First-principles data

Formula; Space group; Method; net magnetization [μB/atom]
CaYB8; Pmmm; DFT (r2SCAN); 0.0
Na3AlF6; R3; DFT (r2SCAN); 0.0
NaVWO6; Ima2; DFT (r2SCAN); 0.0
InC2N3; P-1; optB86b-vdW; 0.0
LiCaP; P4/nmm; r2SCAN+rVV10; 0.0
SrAg2PbSe4; I222; r2SCAN+rVV10; 0.0
CaBr2; Pnma; DFT (r2SCAN); 0.0
K2Au3TlSb2; R3m; DFT (PBEsol); 0.0